Task: estimate the HSE06 (partly with r²SCAN force constants) + T-matrix and Boltzmann transport result for the S_C defect in 4H-silicon carbide (4H, hexagonal carbon site, +2 charge state, defect density 1e20 cm⁻³, electron-phonon scattering neglected) (remark: the same calculation in r2SCAN missed its lab check on dopants that give free carriers; the defect's scattering is probably a little low).
Answer: mean defect-induced phonon scattering rate at 2 THz 0.071 ns⁻¹, mean defect-induced phonon scattering rate at 3 THz 0.40 ns⁻¹, mean defect-induced phonon scattering rate at 4 THz 1.6 ns⁻¹, mean defect-induced phonon scattering rate at 6 THz 23 ns⁻¹, mean defect-induced phonon scattering rate at 8 THz 140 ns⁻¹ and mean defect-induced phonon scattering rate at 12 THz 63 ns⁻¹